formula	space group	case	theory	result
tetragonal Sn2AgLi2	No. 141	-	PBEsol	heat of formation -0.3 eV/atom
tetragonal CuCe2S4	No. 139	-	PBEsol	average DOS within approximately ±0.2 eV of the Fermi level 1.840 states/eV per atom; degree of spin polarisation around EF 94.41 %; max. atomic spin moment ms 0.768 μB
trigonal TiZr	No. 164	-	r2SCAN	average DOS within approximately ±0.2 eV of the Fermi level 0.861 states/eV per atom; ⟨vF⟩ 2.844 10⁵ m/s
trigonal AlGa2ScN4	No. 156	(0001) plane strained biaxially by +1.2%	PET-OMat-S (machine-learned potential)	energy relative to the unstrained structure 3.601 meV per atom; average in-plane normal stress (+ tensile, − compressive) 3.818 GPa